Calculated properties

SiHCl3 on clean β-Si3N4(0001) (coverage 0.67 per nm², reacted: split into SiHCl2 (on N and Si) and Cl (on Si), 1 Si-Cl bond opened) was studied in RPBE-D3//r2SCAN+rVV10 (remark: not checked against measurements; the surface is metastable, as it has a lower form; other products may be lower), where its reactive adsorption energy from the gas (negative if exothermic) equals -3.45 eV. Within HSE06-D3//r2SCAN+rVV10, TaCl5(ads) on bare monoclinic-phase HfO2(001) (coverage 0.95 per nm², reacted: split into TaCl4 (on Hf and O) and Cl (on Hf), 1 Ta-Cl bond opened) (remark: not checked against measurements; the surface is metastable, as it has a lower form; other products may be lower) is found to have a reactive adsorption energy from the gas (negative if exothermic) of -4.95 eV.